Computed values

Task: estimate the HSE06 ΔSCF on r2SCAN+rVV10 geometries result for an O atom (bonded to C, and to Zn of the surface) of intact adsorbed CO2 on pristine am-InGaZnO₄ surface (surface concentration Γ = 0.86 nm⁻²) (remark: not checked against measurements; one small patch, and a learned potential made the glass; a bond of the surface opens).
Answer: ΔBE(O 1s) vs. O bonded to C in CO₂(g) -3.43 eV

Q: What does LAK ΔSCF on r2SCAN geometries give for an O atom (neighbours In at 2.06 Å (which has 5 O), In at 2.13 Å (5 O), In at 2.21 Å (5 O), In at 2.45 Å (5 O); 2.4 Å from the defect) at an O vacancy (charge +2; the missing O was bonded to 2 In and 2 Ga; nearest metals Ga at 2.2 Å, In at 2.3 Å, In at 2.5 Å, Ga at 2.8 Å and Zn at 3.3 Å) in a-In–Ga–Zn–O with cation ratio In:Ga:Zn = 4:1:1 (remark: not checked against measurements; a learned potential made the glass; includes a lasting rearrangement of the glass; without the cell's charged background, about 0.2 eV higher per unit of positive charge)?
A: The oxygen 1s core-level binding energy minus its mean value in the film without defects is 0.43 eV.

Task: estimate the PBEsol ΔSCF on r2SCAN geometries result for C on Si's site next to Hf on Si's site in alpha-quartz SiO2 (P3221) (charge 0, atom: O with 1 C at 1.36 Å and 1 Hf at 1.96 Å, 1.4 Å from the defect) (remark: such values missed their lab check).
Answer: O 1s binding energy shift with respect to the pristine bulk -0.40 eV

Q: What does r2SCAN ΔSCF give for an O atom (neighbours Zn at 2.02 Å (which has 4 O), Zn at 2.06 Å (4 O), Zn at 2.09 Å (4 O), In at 2.12 Å (5 O); 2.34 Å from the defect) at an O vacancy (charge +2; the missing O was bonded to 3 In and 2 Zn; nearest metals Zn at 2.2 Å, In at 2.4 Å, In at 2.4 Å, Zn at 2.4 Å and In at 2.6 Å) in amorphous InZnO_x (In/Zn = 1/2) (remark: not checked against measurements; a learned potential made the glass; without the cell's charged background, about 0.2 eV higher per unit of positive charge)?
A: The oxygen 1s core-level binding energy minus its mean value in the film without defects is 0.54 eV.

Task: estimate the r2SCAN ΔSCF result for an O atom (neighbours In at 2.13 Å (which has 5 O), In at 2.16 Å (5 O), In at 2.28 Å (6 O), In at 2.42 Å (5 O); 2.72 Å from the defect) at an O vacancy (charge 0; the missing O was bonded to 4 In; nearest metals In at 1.9 Å, In at 2.1 Å, In at 2.3 Å, In at 2.3 Å and In at 3.4 Å) in a-In–Ga–Zn–O with cation ratio In:Ga:Zn = 10:1:1 (remark: not checked against measurements; a learned potential made the glass).
Answer: oxygen 1s core-level binding energy minus its mean value in the film without defects 0.08 eV

Q: What does PBEsol ΔSCF on HSE06 geometries give for an O atom (bonded to 2 Si at 1.62 to 1.63 Å with an angle of 123°; 2.0 Å into the amorphous SiO2 from the interface) in a stack of nitrided SiO2 on Si(001) (remark: atoms' shifts narrowly missed their lab check; one small model of the interface)?
A: The O 1s BE shift (reference: mean peak position inside the amorphous SiO₂ film) is -0.21 eV, the O 1s binding-energy shift in the initial-state approximation, referenced to the mean line inside the amorphous SiO₂ layer is -0.04 eV and the final-state part of the O 1s CLS (vs. a-SiO₂ interior mean) is -0.17 eV.

Q: What does LAK ΔSCF on r2SCAN geometries give for an O atom (neighbours Ga at 1.92 Å (which has 5 O), Ga at 1.96 Å (3 O), Ga at 2.03 Å (5 O), Ga at 2.10 Å (5 O); 3.53 Å from the defect) at an O vacancy (charge 0; the missing O was bonded to 3 Ga; nearest metals Ga at 1.2 Å, Ga at 1.9 Å, Ga at 2.5 Å, Ga at 3.3 Å and Ga at 3.4 Å) in Ga₂O₃ with an amorphous structure (remark: not checked against measurements; a learned potential made the glass; includes a lasting rearrangement of the glass)?
A: The oxygen 1s core-level binding energy minus its mean value in the film without defects is -0.04 eV.

Q: What does r2SCAN ΔSCF give for an O atom (neighbours In at 2.08 Å (which has 6 O), In at 2.14 Å (5 O), In at 2.15 Å (5 O), In at 2.63 Å (5 O); 2.65 Å from the defect) at an O vacancy (charge 0; the missing O was bonded to 3 In; nearest metals In at 1.8 Å, In at 1.8 Å, In at 2.1 Å, Ga at 3.6 Å and Zn at 3.7 Å) in a-In–Ga–Zn–O with cation ratio In:Ga:Zn = 3:1:2 (remark: not checked against measurements; a learned potential made the glass)?
A: The oxygen 1s core-level binding energy minus its mean value in the film without defects is -0.03 eV.

Q: What does r2SCAN ΔSCF on r2SCAN+rVV10 geometries give for an O atom (bonded to H and C, and to Ir of the surface) of intact adsorbed EtOH on adsorbate-free Ir (111) facet (surface concentration Γ = 0.98 nm⁻²) (remark: not checked against measurements)?
A: The core-level O 1s binding-energy shift (relative to O bonded to H and C in gaseous EtOH, after adding the adsorbate-free surface's work function) is -0.55 eV, the initial-state part of the O 1s shift (relative to O bonded to H and C in gaseous EtOH, after adding the adsorbate-free surface's work function) is 2.87 eV and the final-state (screening) part of the O 1s shift (relative to O bonded to H and C in gaseous EtOH, after adding the adsorbate-free surface's work function) is -3.42 eV.

Q: What does r2SCAN ΔSCF give for an Ag–S defect pair (Ag_Zn–S_O) in OZn (charge +3, atom: O with 1 S at 1.62 Å and 1 Zn at 2.14 Å, 1.6 Å from the defect) (remark: such values missed their lab check; less sure, as charge may have moved towards the hole)?
A: The O 1s binding energy shift with respect to the pristine bulk is 3.00 eV and the ΔEB(O 1s) due to final-state effects (vs. the pristine host) is -0.07 eV.

Task: estimate the r2SCAN ΔSCF on r2SCAN+rVV10 geometries result for an O atom (in HO2; bonded to O, and to 2 Zr of the surface) of reacted H2O2 (split into HO2 (on Zr) and H (on O)) on bare (-111) surface of monoclinic ZrO₂ (surface concentration Γ = 0.75 nm⁻²) (remark: not checked against measurements; other products may be lower; less sure, as electrons probably drifted into a level that the hole pulls down).
Answer: ΔBE(O 1s) vs. O bonded to H and O in H₂O₂(g) -3.69 eV and final-state (screening) part of the O 1s shift (relative to O bonded to H and O in gaseous H2O2) -3.27 eV

Task: estimate the r2SCAN ΔSCF result for an O atom (neighbours Ga at 1.81 Å (which has 4 O), In at 2.04 Å (5 O), In at 2.22 Å (6 O); 2.91 Å from the defect) at an O vacancy holding one H (charge -1; as H on metal; the missing O was bonded to 1 In and 2 Ga; nearest metals Ga at 1.8 Å, In at 2.0 Å, Ga at 2.7 Å, Ga at 3.0 Å and Ga at 3.5 Å) in amorphous InGaO_x (In/Ga = 3/1) (remark: not checked against measurements; a learned potential made the glass; it may ionize in a larger cell; metals trap two of the electrons, and in HSE06 such forms are almost never as stable as charge +1; without the cell's charged background, about 0.2 eV higher per unit of positive charge).
Answer: oxygen 1s core-level binding energy minus its mean value in the film without defects -0.30 eV

Q: What does r2SCAN ΔSCF give for an O atom (neighbours Ga at 1.80 Å (which has 4 O), Ga at 1.88 Å (4 O), In at 2.13 Å (5 O); 1.42 Å from the defect) at an O vacancy (charge +2; the missing O was bonded to 1 In and 2 Ga; nearest metals Ga at 1.7 Å, Ga at 1.9 Å, In at 2.2 Å, In at 3.2 Å and Ga at 3.5 Å) in amorphous InGaO_x (In/Ga = 1/2) (remark: not checked against measurements; a learned potential made the glass; without the cell's charged background, about 0.2 eV higher per unit of positive charge)?
A: The oxygen 1s core-level binding energy minus its mean value in the film without defects is 0.55 eV.

Q: What does r2SCAN ΔSCF give for a N-for-O substitution (N_O) in anatase (O₂Ti) (charge -1, atom: O with 3 Ti at 1.89 to 2.12 Å, 4.0 Å from the defect) (remark: such values missed their lab check)?
A: The O 1s binding energy shift with respect to the pristine bulk is -0.21 eV, the initial-state contribution to the O 1s core-level shift relative to the perfect crystal is -0.19 eV and the ΔEB(O 1s) due to final-state effects (vs. the pristine host) is -0.02 eV.

Q: What does HSE06 ΔSCF give for an O atom (bonded to 2 Si at 1.64 to 1.81 Å and 1 Hf at 2.21 Å; 2.2 Å from the defect's centre; 1.8 Å into the amorphous SiO2 from the interface) at interstitial H (charge -1; 0.9 Å into the amorphous SiO2 from the interface) in a stack of amorphous HfO2 on amorphous SiO2 (remark: atoms' shifts narrowly missed their lab check; one small model of the interface)?
A: The EB(O 1s, with defect) − EB(O 1s, same atom without defect) is 1.31 eV.

Q: What does r2SCAN ΔSCF give for an Al–O defect pair (Al_C–O_C) in diamond (C) (charge +1, atom: O with 3 C at 1.62 Å and 1 Al at 1.75 Å, part of the defect) (remark: such values missed their lab check; less sure, as charge may have moved towards the hole)?
A: The O 1s core-level binding energy shift relative to interstitial O in charge state 0 is 3.69 eV and the core-hole screening contribution to the O 1s binding-energy shift with respect to the oxygen interstitial with charge 0 is -1.71 eV.